First-principles data

- unsupported (101) nanosheet comprising 4 cationic layers of orthorhombic Pca21-ZrO$_{2}$, polar axis c, with 1 × (OH⁻ added on the positive face and H⁺ added on the negative face) per 37 Å² cell: r²SCAN on r²SCAN+rVV10 geometries (remark: not checked against measurements; the bare film is only metastable) total-energy change per pair of compensating surface charges, relative to the bare film, with H$_{2}$O consumed (negative if favored) -2.593 eV